YCu6O8Br [Fm-3m, No. 225] was studied in DFT-r2SCAN, where its mean Bader charge (Y) equals 2.27 e, its mean Bader charge (Cu) equals 1.20 e, its mean Bader charge (Br) equals -0.70 e and its mean Bader charge (O) equals -1.10 e.
Within r2SCAN+U, Ni2PdNpO8 [Cmmm] is found to have a mean Bader charge (Ni) of 1.47 e, a mean Bader charge (Pd) of 1.61 e, a mean Bader charge (Np) of 2.85 e and a mean Bader charge (O) of -0.93 e.
Within DFT-r2SCAN, CuBS2 [P21, No. 4] is found to have a mean Bader charge (Cu) of 0.57 e, a mean Bader charge (B) of 1.68 e and a mean Bader charge (S) of -1.13 e.
Within DFT-r2SCAN, Ca7Ge2NbN9 [P21/m, No. 11] is found to have a mean Bader charge (Ca) of 1.48 e, a mean Bader charge (Ge) of 1.84 e, a mean Bader charge (Nb) of 2.24 e and a mean Bader charge (N) of -1.81 e.
MgAgGa4 [P2/m, No. 10] was studied in DFT-r2SCAN, where its mean Bader charge (Mg) equals 1.53 e, its mean Bader charge (Ag) equals -0.22 e and its mean Bader charge (Ga) equals -0.33 e.
Within DFT-r2SCAN, Y6Cu8P8O3 [C222, No. 21] is found to have a mean Bader charge (Y) of 1.94 e, a mean Bader charge (Cu) of 0.17 e, a mean Bader charge (P) of -1.09 e and a mean Bader charge (O) of -1.44 e.
Within DFT-r2SCAN, Rb2LaHgF8 [P-1, No. 2] is found to have a mean Bader charge (Rb) of 0.91 e, a mean Bader charge (La) of 2.37 e, a mean Bader charge (Hg) of 1.62 e and a mean Bader charge (F) of -0.73 e.
Ca4Cr7Al51 [P-3m1, No. 164] was studied in DFT-r2SCAN, where its mean Bader charge (Ca) equals 1.29 e, its mean Bader charge (Cr) equals -2.26 e and its mean Bader charge (Al) equals 0.21 e.